{"formula": "Co4PdPt3", "sg": "C2/m", "xc": "DFT-r2SCAN", "states at Fermi level with spin-orbit coupling [per eV per atom]": 0.74}
{"formula": "Ti2ReZn", "sg": "P4/mmm", "xc": "DFT-r2SCAN", "states at Fermi level with spin-orbit coupling [per eV per atom]": 0.65}